With r²SCAN+rVV10, we obtain for the band of the O-H stretch of weakly hydrogen-bonded OH bonded to Si (the lower in wavenumber of 2 such; 2 modes per cell) at the reacting site before the step O-H* + SiMe3Cl → O-SiMe2Cl* + CH4 on (101)-oriented alpha-cristobalite SiO2 with 4.9 Q3 Si-OH surface sites per nm² (1.6 nm² cell) a mean internuclear distance r of the bonds taking part in the stretch of 0.968 Å, a Cartesian force constant of the bonded pair projected onto the bond axis of 47.1 eV/Å² and a hydrogen-to-oxygen distance in the hydrogen bond of 2.30 Å.

Calculations on the band of the N-H stretch of hydrogen-bonded NH2 bonded to Hf and Si (one mode per cell) at the reacting site after the step N-HfCl2(NH2)* + NH3 → N-HfCl(NH2)2* + HCl (earlier: HfCl4 binds at N-H and loses Cl as HCl, then NH3 replaces the grafted group's Cl with NH2, releasing HCl) on β-Si3N4(0001) with 6.0 NH2/nm² and 6.0 NH/nm² (1.5 nm² cell) with r²SCAN+rVV10 (remark: the product may have lower forms) yield a mean internuclear distance r of the bonds taking part in the stretch of 1.036 Å, a Cartesian force constant of the bonded pair projected onto the bond axis of 32.7 eV/Å² and a hydrogen-to-nitrogen distance in the hydrogen bond of 2.01 Å.

Calculations on the band of the C-H stretch of CH3 bonded to In and Mo (the higher in wavenumber of 2 such; one mode per cell) at the reacting site after the step InMe3 → InMe2* + Me* on bare (110)-oriented Mo (1.1 nm² cell) with DFT-PBEsol (remark: the product may have lower forms) yield a mean internuclear distance r of the bonds taking part in the stretch of 1.104 Å.

With r²SCAN+rVV10, we obtain for the band of the Hf-O stretch of OH bonded to Hf (one mode per cell) at the reacting site before the step O-H* + O-MoO2Cl* → (O)2MoO2* + HCl (earlier: MoO2Cl2 binds at O-H and loses Cl as HCl) on hydroxylated monoclinic HfO2(-111) slab carrying 2.3 bridging and 2.3 terminal OH groups per square nanometer (1.3 nm² cell) (remark: other bonds also changed, which the equation doesn't show) a mean internuclear distance r of the bonds taking part in the stretch of 2.029 Å and a Cartesian force constant of the bonded pair projected onto the bond axis of 13.1 eV/Å².

With rev-vdW-DF2, we obtain for the band of the C-H stretch of CH3 bonded to Al and Ru (one mode per cell) at the reacting site after the step AlMe3 → AlMe2* + Me* on bare (0001)-oriented Ru (1.0 nm² cell) (remark: the product may have lower forms) a mean internuclear distance r of the bonds taking part in the stretch of 1.109 Å.